Calculated properties

formula	space group	system	theory	remark	result
NiCo3Ge3Si	R3	-	DFT-PBEsol	-	electronic DOS in a window of about ±0.2 eV centered on the Fermi energy 0.432 states/eV per atom
Y3Ni2AgAl3	P-62m	-	DFT-r2SCAN	-	electronic DOS in a window of about ±0.2 eV centered on the Fermi energy 0.675 states/eV per atom
Mo3Ru2Cu3	R32	-	vdW-DF-cx	-	electronic DOS in a window of about ±0.2 eV centered on the Fermi energy 0.666 states/eV per atom
TiIr2Ga	Fm-3m	-	DFT-r2SCAN	-	electronic DOS in a window of about ±0.2 eV centered on the Fermi energy 1.221 states/eV per atom; mean magnitude of the group velocity on the Fermi surface 1.885 10⁵ m/s
LaRh2O6	P-31m	(10-10)-plane biaxial strain: -1.2%	DFT-PBEsol	-	electronic DOS in a window of about ±0.2 eV centered on the Fermi energy 0.616 states/eV per atom; electron spin polarization in an energy window around E_F -6.24 %; maximum local spin moment 0.680 Bohr magnetons; strain energy 2.147 meV/atom; average in-plane stress (σ_xx + σ_yy)/2 (tensile > 0) -1.830 GPa
Mn2NiGaN	P4/mmm	-	DFT-PBEsol	-	electronic DOS in a window of about ±0.2 eV centered on the Fermi energy 0.568 states/eV per atom; electron spin polarization in an energy window around E_F -0.32 %; Hill shear modulus 93.73 GPa; isotropic Young's modulus in the Voigt–Reuss–Hill (VRH) scheme 246.2 GPa; single-crystal elastic constant C11 411.9 GPa; single-crystal elastic constant C12 178.8 GPa
BaMgNi5P2	P4/mmm	-	rSCAN	-	electronic DOS in a window of about ±0.2 eV centered on the Fermi energy 0.623 states/eV per atom
TiNiZn5	P4/mmm	(001)-plane biaxial strain: +1.6%	MS1	-	electronic DOS in a window of about ±0.2 eV centered on the Fermi energy 0.396 states/eV per atom
Heusler UNi2In	-	(001)-plane biaxial strain: +1.2%	DFT-HSE06	doubtful: the cells may be in different spin or electronic states, so their differences needn't come from the stated change	electronic DOS in a window of about ±0.2 eV centered on the Fermi energy 0.988 states/eV per atom; mean magnitude of the group velocity on the Fermi surface 2.823 10⁵ m/s; strain energy -16.31 meV/atom; average in-plane stress (σ_xx + σ_yy)/2 (tensile > 0) -0.390 GPa
TiTa2Mo5	I4/mmm	+1.6% [110] uniaxial strain	DFT-HSE06	-	electronic DOS in a window of about ±0.2 eV centered on the Fermi energy 0.607 states/eV per atom
TiPt2Se5Te	P3m1	-	DFT-PBEsol	-	electronic DOS in a window of about ±0.2 eV centered on the Fermi energy 0.265 states/eV per atom
InCu2Sb	P4/mmm	-	AM05	-	electronic DOS in a window of about ±0.2 eV centered on the Fermi energy 0.451 states/eV per atom; mean magnitude of the group velocity on the Fermi surface 9.511 10⁵ m/s
LaFeSi3	I4mm	-3% uniaxial strain along [110]	vdW-DF	-	electronic DOS in a window of about ±0.2 eV centered on the Fermi energy 0.457 states/eV per atom
Sc2IrCoGa4	Amm2	-	BLYP	-	electronic DOS in a window of about ±0.2 eV centered on the Fermi energy 0.705 states/eV per atom
PtCoNi	P3m1	-	PBEsol+SOC	-	electronic DOS in a window of about ±0.2 eV centered on the Fermi energy 1.110 states/eV per atom; maximum local spin moment 1.848 Bohr magnetons; maximum on-site orbital magnetic moment (absolute value) 0.095 Bohr magnetons
SrInSn4	Immm	-	DFT (LDA)	-	electronic DOS in a window of about ±0.2 eV centered on the Fermi energy 0.412 states/eV per atom
Sn2Se3	R-3m	-	vdW-DF3-opt1	-	electronic DOS in a window of about ±0.2 eV centered on the Fermi energy 0.415 states/eV per atom
La4IrSeS2	P2/m	-2.4% [001] uniaxial strain	DFT-r2SCAN	-	electronic DOS in a window of about ±0.2 eV centered on the Fermi energy 0.756 states/eV per atom; strain energy 3.988 meV/atom; uniaxial stress σ (positive in tension) -1.821 GPa
Y3PtAg2	P4/mmm	-	r²SCAN+rVV10	-	electronic DOS in a window of about ±0.2 eV centered on the Fermi energy 0.701 states/eV per atom
ZrRuFePb	F-43m	-	DFT-PBEsol	-	electronic DOS in a window of about ±0.2 eV centered on the Fermi energy 0.256 states/eV per atom; mean magnitude of the group velocity on the Fermi surface 2.189 10⁵ m/s; Hill shear modulus 85.85 GPa; isotropic Young's modulus in the Voigt–Reuss–Hill (VRH) scheme 223.3 GPa; single-crystal elastic constant C11 296.4 GPa; single-crystal elastic constant C12 131.9 GPa
Fe2PtAu3Ir2	Pmmm	-	DFT-r2SCAN	-	electronic DOS in a window of about ±0.2 eV centered on the Fermi energy 0.685 states/eV per atom; electron spin polarization in an energy window around E_F -50.54 %; maximum local spin moment 3.436 Bohr magnetons
BaSr2Ca3	P4/mmm	-1% biaxial strain in the (100) plane	r²SCAN+D3(BJ)	-	electronic DOS in a window of about ±0.2 eV centered on the Fermi energy 1.370 states/eV per atom; strain energy -0.234 meV/atom; average in-plane stress (σ_xx + σ_yy)/2 (tensile > 0) -0.007 GPa
Nb4W2Mo3	P-3m1	-	WC	-	electronic DOS in a window of about ±0.2 eV centered on the Fermi energy 0.574 states/eV per atom
Fe3Cd	Pm-3n	-	DFT (LDA)	-	electronic DOS in a window of about ±0.2 eV centered on the Fermi energy 1.087 states/eV per atom; electron spin polarization in an energy window around E_F -62.63 %; maximum local spin moment 2.453 Bohr magnetons